Calculated properties

Compound  Symmetry  System  Method  Remark  Maximum zone-center phonon frequency (no LO-TO splitting) [cm⁻¹]
NbPd4  I4/m  -1.5% biaxial strain in the (001) plane, other dimensions held  DFT-PBEsol  without LO-TO splitting  217
TaScO<sub>4</sub>  I-4m2, #119  -1.5% uniaxial strain along [001]  DFT-r2SCAN  without LO-TO splitting  692
Zr<sub>2</sub>Si<sub>2</sub>TeSe  P4mm, #99  -  DFT-PBEsol  without LO-TO splitting  338
GaAlNP  P3m1  -1.5% uniaxial strain along [11-20]  DFT-PBEsol  without LO-TO splitting  703
In2SiO  R-3m  -  DFT-HSE06  without LO-TO splitting  515
CH5NO2  Pc  at 2 GPa  HSE06+D3(BJ)  without LO-TO splitting  3310
Al<sub>2</sub>Ag<sub>2</sub>La  I4/mmm, #139  at 1.5 GPa  DFT-r2SCAN  without LO-TO splitting  347
RuNiCaSi<sub>2</sub>  I-4m2, #119  on the lattice of CaPdRuSi2  MACE-MPA-0 (machine-learned potential)  without LO-TO splitting  307
TeSe<sub>2</sub>  C2/m, #12  -  optB86b-vdW  doubtful: it relaxed to a cell whose proportions differ from the given one's by over 8%; without LO-TO splitting  171
B<sub>2</sub>PAs  P-4m2, #115  at 16 GPa  r²SCAN+D3(BJ)-ATM  without LO-TO splitting  844
ordered BaS<sub>0.2</sub>Se<sub>0.8</sub>  Immm, #71  -  DFT-PBEsol  without LO-TO splitting  191
Ag<sub>3</sub>Zn  Pmmm, #47  -  DFT-PBEsol  without LO-TO splitting  174
SnNi<sub>6</sub>Ta  P4/mmm, #123  -  MACE-MPA-0 (machine-learned potential)  without LO-TO splitting  246
Heusler SnRu<sub>2</sub>Zr  -  -  optPBE-vdW  without LO-TO splitting  201
TiGeO<sub>4</sub>  P-42<sub>1</sub>m, #113  -  DFT-r2SCAN  without LO-TO splitting  826
TaTiNbAu  P4mm  -  DFT-r2SCAN  without LO-TO splitting  258